Simulation summary

Compound & Case & Functional & Remark & Result \\
\hline
CH3CHCHC* → CH3CCHC* + H* on Co/Si-terminated CoSi2(110) & - & r2SCAN+rVV10//rev-vdW-DF2 & the same calculation in rev-vdW-DF2 missed its lab check & barrier height from the adsorbed reactant to the transition state 0.59 eV \\
Mo3Si(110) surface reaction Si3H8* → SiH3SiH2SiH2* + H* (Si-terminated slab, 8.9 at./nm² of preadsorbed Si) & surface cell area 1.35 nm² & RPBE//rev-vdW-DF2 & the reactant is unbound in this method, so this means little & barrier height from the adsorbed reactant to the transition state 0.80 eV \\
the reaction SiH3CH3* → SiH2CH3* + H* on Si-terminated IrSi(011) (axes b < a < c) precovered with 2.5 CH2CHCH2 per nm² & 1.57 nm² cell & RPBE//rev-vdW-DF2 & the reactant is unbound in this method, so this means little & barrier height from the adsorbed reactant to the transition state 0.87 eV \\
the reaction MoOF4* → MoOF3* + F* on Mo(110) precovered with 10.7 NH per nm² & 1.12 nm² cell & rev-vdW-DF2 & this method missed its lab check on clean surfaces' barriers; the barrier may be too high, as the path starts above the reactants' lowest state; the layer rearranges into a higher form than its reference, and a lower one may exist & barrier height from the adsorbed reactant to the transition state 0.68 eV; ETS − E(gas-phase reactant) -1.86 eV; ΔEa,app (covered − clean), with gas-phase reference states 1.57 eV \\
breakdown of SiCl2(CH3)2 already adsorbed on copper (111) into SiCl2CH3* and CH3* & - & rev-vdW-DF2 & this method missed its lab check & barrier height from the adsorbed reactant to the transition state 2.52 eV; ETS − E(gas-phase reactant) 2.10 eV \\
the reaction Ti(N(CH3)2)3(Cp)* → Ti(cyclo[CCHCHCHCH])(N(CH3)2)3* + H* on N/Ti-terminated TiN(100) & - & RPBE//rev-vdW-DF2 & the reactant is unbound in this method, so this means little & barrier height from the adsorbed reactant to the transition state 0.95 eV \\
reaction Ir(Cp)* → Ir* + (Cp)* on Ir(111) precovered with 3.9 N per nm² & surface cell area 1.03 nm² & optB88-vdW//rev-vdW-DF2 & the same calculation in rev-vdW-DF2 missed its lab check on clean surfaces' barriers; DFT didn't follow the whole path & barrier height from the adsorbed reactant to the transition state 1.69 eV; reverse Ea relative to isolated adsorbed products 0.48 eV; ΔEa,app (covered − clean), with gas-phase reference states 0.59 eV \\
surface reaction Al(Me-amd)(C2H5)(ads) → Al(Me-amd)(ads) + C2H5(ads) on RuAl(110) (Al/Ru termination) & Me-amd: N,N'-dimethylacetamidinate & optB88-vdW//rev-vdW-DF2 & the same calculation in rev-vdW-DF2 missed its lab check & barrier height from the adsorbed reactant to the transition state 0.23 eV \\
reaction Ru(dmpd)2* → Ru(dmpd)* + dmpd* on Ru(10-11) & dmpd: 2,4-dimethylpentadienyl & rev-vdW-DF2 & this method missed its lab check; the path may rise further; only an estimate, as no saddle converged & barrier height from the adsorbed reactant to the transition state 0.19 eV; ETS − E(gas-phase reactant) -1.63 eV \\
the reaction HCl* → Cl* + H* on Ni-terminated δ-Ni2Si(100) (axes b < a < c) precovered with 5.7 Cl per nm² & 1.05 nm² cell & r2SCAN+rVV10//rev-vdW-DF2 & the same calculation in rev-vdW-DF2 missed its lab check on clean surfaces' barriers; an adsorbed state may be short-lived & barrier height from the adsorbed reactant to the transition state 0.34 eV \\
the reaction Al(iPr-amd)* → Al* + iPr-amd* on Al-terminated Ni2Al3(10-11) & iPr-amd: N,N'-diisopropylacetamidinate & r2SCAN+rVV10//rev-vdW-DF2 & the same calculation in rev-vdW-DF2 missed its lab check; DFT didn't follow the whole path & barrier height from the adsorbed reactant to the transition state 0.95 eV \\
dissociation of adsorbed NH2NH into adsorbed NHNH and H on Pt(111) & - & rev-vdW-DF2 & this method missed its lab check & barrier height from the adsorbed reactant to the transition state 0.96 eV \\
C2H5* dissociation into CH3CH* and H* on Al-terminated Al3Ti(110) with 10.7 preadsorbed C atoms per nm² & surface cell area 1.4 nm² & RPBE//rev-vdW-DF2 & the surface itself rearranges; the layer rearranges into a lower form than its reference; the layer has a lower arrangement that the search missed; the barrier may be too high, as the path starts above the reactants' lowest state; counts from the reactant's rearranged layer; the top may be too high, as its layer is in a higher form than the reactant's; may include a further rebuilding of the surface & barrier height from the adsorbed reactant to the transition state 2.21 eV \\
reaction AlH3(N(CH3)3)* → AlH3* + N(CH3)3* on Al-terminated γ-TiAl(110) precovered with 7.3 Br per nm² & surface cell area 1.37 nm² & r2SCAN+rVV10//rev-vdW-DF2 & the same calculation in rev-vdW-DF2 missed its lab check on clean surfaces' barriers; the surface itself rearranges; the layer rearranges into a lower form than its reference; an adsorbed state may be short-lived; it may split as it lands; the layer has a lower arrangement that the search missed; the barrier may be too high, as the path starts above the reactants' lowest state; the saddle has no imaginary mode on a rigid slab; counts from the reactant's rearranged layer; the top may be too high, as its layer is in a higher form than the reactant's; may include a further rebuilding of the surface; the slab's lower magnetic state isn't used & barrier height from the adsorbed reactant to the transition state 1.25 eV \\
cleavage of hydrogen from surface-bound CHNH2, with CNH2 and H both staying adsorbed, on Mo5Si3(110) terminated by silicon & - & optB88-vdW//rev-vdW-DF2 & the same calculation in rev-vdW-DF2 missed its lab check & barrier height from the adsorbed reactant to the transition state 0.64 eV \\
SiClI2* → SiI2* + Cl* on Si/Ti-terminated Ti5Si3(0001) & - & r2SCAN+rVV10//rev-vdW-DF2 & the same calculation in rev-vdW-DF2 missed its lab check; run without spin, with rev-vdW-DF2's change with spin added; the program warned about an electronic state; an earlier saddle may be higher; further bonds break past the saddle & barrier height from the adsorbed reactant to the transition state 0.34 eV \\
bond-breaking step HCOOH* → CHOH* + O* on chlorine-precovered rhodium (211), 5.6 Cl nm⁻² & surface cell area 1.07 nm² & r2SCAN+rVV10//rev-vdW-DF2 & the same calculation in rev-vdW-DF2 missed its lab check on clean surfaces' barriers; the barrier may be too high, as the path starts above the reactants' lowest state; the slab's lower magnetic state isn't used & barrier height from the adsorbed reactant to the transition state 1.60 eV; reverse Ea relative to isolated adsorbed products 1.00 eV; ETS − E(gas-phase reactant) 0.85 eV; ΔEa,app (covered − clean), with gas-phase reference states 1.11 eV \\
TaI5* dissociation into TaI4* and I* on Al-terminated Al3Ta(110) with 17.2 preadsorbed H atoms per nm² & surface cell area 1.4 nm² & rev-vdW-DF2 & this method missed its lab check on clean surfaces' barriers; the surface itself rearranges; it may split as it lands; the search may have missed a lower arrangement of the layer; may include a further rebuilding of the surface & barrier height from the adsorbed reactant to the transition state 0.04 eV \\
cleavage of CHOH* into HCO* + H* on a D0₂₃ ZrAl3(110) slab terminated by Al & - & rev-vdW-DF2 & this method missed its lab check & barrier height from the adsorbed reactant to the transition state 0.60 eV \\
CHCHCCHC* → CHCHCCH* + C* over the Mo/Si-terminated tetragonal MoSi2(110) surface & - & RPBE//rev-vdW-DF2 & - & barrier height from the adsorbed reactant to the transition state 1.36 eV \\
the reaction AlI3* → AlI2* + I* on Al-terminated θ-CuAl2(001) precovered with 1.1 iPr-amd per nm² & 1.83 nm² cell, iPr-amd: N,N'-diisopropylacetamidinate & RPBE//rev-vdW-DF2 & the surface itself rearranges; the layer rearranges into a higher form than its reference, and a lower one may exist & barrier height from the adsorbed reactant to the transition state 0.26 eV; ETS − E(gas-phase reactant) -0.67 eV \\
reaction Ni(iPr-dad)2* → Ni(CH3CH(CH3)NCHCHNC(CH3)CH3)(iPr-dad)* + H* on Ni/Si-terminated NiSi(111) precovered with 3.9 Cl per nm² & 1.54 nm² cell, iPr-dad: 1,4-diisopropyl-1,4-diazabutadiene & r2SCAN+rVV10//rev-vdW-DF2 & the same calculation in rev-vdW-DF2 missed its lab check on clean surfaces' barriers; includes a transfer of charge that depends on the cell, and is probably overstated; the layer rearranges into a higher form than its reference, and a lower one may exist; the search may have missed a lower arrangement of the layer & barrier height from the adsorbed reactant to the transition state 0.28 eV \\
reaction Al(C2H5)2(Cp)* → Al(C2H5)2* + (Cp)* on Al/Cu-terminated η2-CuAl(001) (axes b < c < a) & - & RPBE//rev-vdW-DF2 & an adsorbate's ring lies on the surface, and has nearly left its metal; the reactant is unbound in this method, so this means little & barrier height from the adsorbed reactant to the transition state 0.24 eV \\
reaction CH2N* → HCN* + H* on Ru/Si-terminated CsCl-type RuSi(110) precovered with 14.4 Si per nm² & surface cell area 0.97 nm² & RPBE//rev-vdW-DF2 & - & barrier height from the adsorbed reactant to the transition state 1.98 eV; ΔEa,app (covered − clean), with gas-phase reference states 0.03 eV \\
SiH2I2* dissociation into SiH2I* and I* on Si-terminated TaSi2(10-12) with 9.2 preadsorbed Cl atoms per nm² & surface cell area 1.53 nm² & rev-vdW-DF2 & this method missed its lab check on clean surfaces' barriers; the surface itself rearranges; the layer rearranges into a lower form than its reference; it may split as it lands; the layer has a lower arrangement that the search missed; the barrier may be too high, as the path starts above the reactants' lowest state; counts from the reactant's rearranged layer; the top may be too high, as its layer is in a higher form than the reactant's; may include a further rebuilding of the surface; the layer is metastable; DFT didn't follow the whole path & barrier height from the adsorbed reactant to the transition state 2.52 eV \\
Al(C5H5)Cl2* → AlCl2* + C5H5* over Al/Rh-terminated RhAl(110) & - & rev-vdW-DF2 & this method missed its lab check; an adsorbate's ring lies on the surface, and has nearly left its metal & barrier height from the adsorbed reactant to the transition state 0.32 eV \\
reaction Al(N(CH3)2)(Me-amd)* → Al(N(CH3)2)* + Me-amd* on Al-terminated NiAl(100) & Me-amd: N,N'-dimethylacetamidinate & RPBE//rev-vdW-DF2 & - & barrier height from the adsorbed reactant to the transition state 0.14 eV \\
elementary step Al(CH3)2Cl* → Al(CH3)Cl* + CH3* on Al3Sc(111) (Al/Sc termination) precovered with 5.2 I per nm² & surface cell area 1.16 nm² & r2SCAN+rVV10//rev-vdW-DF2 & the same calculation in rev-vdW-DF2 missed its lab check on clean surfaces' barriers; the layer rearranges into a higher form than its reference, and a lower one may exist & barrier height from the adsorbed reactant to the transition state 0.85 eV; ΔEa,app (covered − clean), with gas-phase reference states 0.99 eV \\
the reaction RhCl(CO)2* → Rh(CO)2* + Cl* on Si-terminated MnP-type RhSi(011) (axes b < a < c) precovered with 7.6 I per nm² & 1.58 nm² cell & rev-vdW-DF2 & this method missed its lab check on clean surfaces' barriers; the saddle is mainly another motion than the bond's breaking & barrier height from the adsorbed reactant to the transition state 1.07 eV \\